At the DD-PBE0 on HSE06 geometries level, the Si_Ga–v_Ga center in zinc-blende GaAs (charge 0, spin 1, about C1 symmetry, nucleus: As with 3 Ga at 2.44 to 2.46 Å, 3.91 Å from the atom with the most spin) (remark: the ground state is unsure) shows a ⁷⁵As NQCC of 55.5 MHz and a Voronoi atomic spin population ρ of 0.407 electrons.